Calculated properties

Within PBEsol+DMFT, a Cu dopant on a Si site in Co₂HfSi₂ (I4/mmm) (1 in 10) is found to have a largest lasting moment of a d shell in the paramagnet of 0.118 μB and a largest instantaneous moment of a d shell of 1.370 μB. A neutral Al-on-Cr antisite in CrAl₇ (Fm3̄m) (32-atom cell) was studied in PBEsol+DMFT, where its largest lasting moment of a d shell in the paramagnet equals 2.961 μB and its largest instantaneous moment of a d shell equals 3.333 μB.